DFT results

formula & system & method & remark & result \\
\hline
2H-WS$_2$ (P63/mmc) containing 2.3×10²¹ cm⁻³ substitutional F_S defects (6.25% of S sites) & bulk layered crystal, periodic array of neutral dopants, at the undoped r2SCAN+rVV10 lattice, site symmetry m, no spin-orbit coupling & r2SCAN on r2SCAN+rVV10 geometries & not checked against measurements; another form is close in energy, and other methods may prefer it & change in energy on doping of the lowest component of the split majority-spin conduction band edge -0.163 eV; spectral weight of the lowest sublevel of the split conduction band edge (majority spin) 32 %; doping-induced conduction band edge shift ΔE$_c$ for the second split level from the bottom (majority spin) -0.005 eV; SW of the second-lowest conduction-band-edge sublevel, majority spin 17 %; majority-spin doping-induced shift of the third-lowest split conduction band edge level 0.145 eV; percentage spectral weight of the third-lowest split CBM level, majority-spin channel 16 % \\
AlEt3 adsorbed on bare bixbyite In2O3(111) & coverage 0.56 per nm², intact & r2SCAN+rVV10 & at best metastable, as a reacted form is lower in r2SCAN+rVV10 & shortest bond length between an C atom of the adsorbate and an In atom of the surface 2.50 Å; shortest bond length between an Al atom of the adsorbate and an O atom of the surface 1.82 Å; largest change in aluminum-carbon bond length on adsorption 0.164 Å; largest change in carbon-hydrogen bond length on adsorption 0.012 Å \\
single Ta atom adsorbed on monolayer hexagonal BN & - & r2SCAN+rVV10 & this method missed its lab check on metal adatoms; functionals disagree on its spin & E$_b$ of the adatom relative to the free atom (negative = bound) -0.804 eV \\
gas-phase protolysis Ru(CH3)Cp(CO)2 + HCl → Ru(CH3)Cl(CO)2 + CpH & - & ωB97X-D3(BJ) (ωB97X-V for some structures) & - & activation entropy at 298 K and 1 bar relative to the separated reactants on the singlet surface -130.1 J/(mol K); ΔE$_{ZPE}$ (singlet TS minus separated reactants) -2.2 kJ/mol \\